DFT results

PBEsol on HSE06 geometries gives the copper–sulfur complex (Cu_{i}–S_{O}) in baddeleyite-type HfO2 (charge 0, spin 1/2, on the O site with 3 Hf at a mean 2.08 Å, about C1 symmetry, nucleus: S with 1 Cu at 2.20 Å and 3 Hf at 2.42 to 2.54 Å, part of the defect, 2.2 Å from the atom with the most spin) (remark: this charge is never the stable one; the isotropic part lacks core polarization) an isotropic ³³S hyperfine coupling a of 3.31 MHz and an axial ³³S hyperfine coupling b (A∥ = a + 2b) of 0.98 MHz.
PBEsol on HSE06 geometries predicts that the sulfur–copper complex (SO–CuZn) in B4 ZnO (charge 0, spin 1/2, about Cs symmetry, nucleus: S with 1 Cu at 2.22 Å and 3 Zn at 2.25 to 2.26 Å, part of the defect, 2.22 Å from the atom with the most spin) (remark: the isotropic part lacks core polarization) has an isotropic ³³S hyperfine coupling a of 36.0 MHz and an axial ³³S hyperfine coupling b (A∥ = a + 2b) of 18.1 MHz.
HSE06 predicts that the sulfur–gallium complex (SO–GaSi) in alpha-quartz SiO2 (charge 0, spin 1/2, about C1 symmetry, nucleus: S with 1 Si at 2.12 Å and 1 Ga at 2.34 Å, part of the defect and with the most spin) (remark: the isotropic part lacks core polarization) has an isotropic ³³S hyperfine coupling a of 20.0 MHz and an axial ³³S hyperfine coupling b (A∥ = a + 2b) of 82.9 MHz.
DD-PBE0 on HSE06 geometries gives Fe on Ga's site next to S on N's site in wurtzite GaN in P63mc (charge +1, spin 5/2, about C3v symmetry, nucleus: S with 3 Ga at 2.26 Å and 1 Fe at 2.29 Å, part of the defect, 2.29 Å from the atom with the most spin) (remark: the isotropic part lacks core polarization) an isotropic ³³S hyperfine coupling a of 11.9 MHz and an axial ³³S hyperfine coupling b (A∥ = a + 2b) of 2.10 MHz.